| formula | space group | functional | remark | formation energy per atom [eV atom⁻¹] |
|---|---|---|---|---|
| ZnTiF6 | Fm-3m | WC | doubtful: it includes the strain energy of another functional's geometry | -2.99 |
| NbCo₄Al₃ | P4/mmm | MACE-MPA-0 (machine-learned potential) | - | -0.47 |
| Cs₂SbF₆ | Fm3̄m | PBEsol | - | -2.55 |
| ScHf₂Fe₉ | R3̄m | r2SCAN | doubtful: it includes the strain energy of another functional's geometry | -0.10 |
| Cr₃Cu | P6₃/mmc | PBEsol | - | 0.29 |
| Cd₂Y₄Au₄ZnAgIn₆ | Imm2 | r2SCAN | - | -0.55 |
| La4CuAg2In | R-3m | SOGGA | - | -0.24 |
| Sb₂PBi | I4̄2d | LDA | doubtful: it includes the strain energy of another functional's geometry | 0.21 |
| Y₄S₃O₄ | Amm2 | HSE06 | - | -3.09 |
| Zr₅N₄ | I4/m | r2SCAN | doubtful | -1.81 |
| TaMo₃S₇Te | P3m1 | rev-vdW-DF2 | - | -0.95 |
| ZnAlSbSe | R3m | PBEsol | - | -0.36 |
| Hg₆Se₅Te | P3̄m1 | r2SCAN | doubtful | -0.09 |
| Au₇In₂Ga₂ | C2/m | HSE06 | - | -0.15 |
| Ag5Si | P-62m | PBEsol | - | 0.07 |
| Cu₃In₂ | Fddd | r2SCAN | - | 0.17 |